Task: estimate the r2SCAN+rVV10 result for Al5AgO8(110) (space group F-43m).
Answer: E_surf 1.2 J/m^2